DFT results

According to r2SCAN+rVV10, the band of the Si-O stretch of OH bonded to Si (one mode per cell) at the reacting site after the step O-HfCl(OH)2* + H2O → O-Hf(OH)3* + HCl (earlier: HfCl4 binds at O-H and loses Cl as HCl, then H2O replaces the grafted group's Cl with OH, releasing HCl (twice)) on alpha-cristobalite SiO2 (101) surface carrying 4.9 × 10¹⁴ single silanols/cm² (in-plane cell area of 1.6 nm²) (remark: the product may have lower forms) has a d_avg of the bonds involved in the stretching mode of 1.616 angstrom and a longitudinal Cartesian force constant between the bonded atoms of 28.1 eV/Å².
At the PBEsol level, the band of the O-H stretch of OH bonded to Ga and Mo (one mode per cell) at the reacting site after the step O-H* + MoO2Cl2 → O-MoO2Cl* + HCl on amorphous InGaZnO4 with a surface OH density of 6.9 nm⁻² (in-plane cell area of 1.2 nm²) (remark: one small patch, and a learned potential made the glass; the product may have lower forms) shows a d_avg of the bonds involved in the stretching mode of 0.974 angstrom.
At the rev-vdW-DF2 level, the band of the symmetric Si-C stretch of CH3 bonded to Ru and Si (one mode per cell) at the reacting site after the step SiHMe3 → SiMe3* + H* on uncovered (0001) face of ruthenium (in-plane cell area of 1.0 nm²) (remark: the product may have lower forms) shows a d_avg of the bonds involved in the stretching mode of 1.934 angstrom.